Computed values

gaseous IrF3(OH)⁻, triplet, anion of: trifluoro(hydroxo)iridium by B2GP-PLYP-D3(BJ)//ωB97X-D3(BJ) (remark: the singlet is spin-contaminated, so the true gap is probably about twice this) → E(singlet) − E(triplet) 0.37 eV